DFT results

## Zn$_{3}$TlInSe$_{6}$ (R3, No. 146)
DFT-r2SCAN results
ΔH$_{mix}$ relative to Zn$_{3}$In$_{2}$Se$_{6}$ (R3) and Zn$_{3}$Tl$_{2}$Se$_{6}$ (R3): 0.186 meV per atom